Calculated properties

According to r²SCAN-D4//ωB97X-D3(BJ), the electron-induced dipolar dissociation of gaseous BH(NH$_{3}$) into H⁻ and B(NH$_{3}$)⁺ (remark: not checked against measurements; a ground state's spin is unsure) has an E$_{th}$ (thermochemical, 0 K) of 9.21 eV.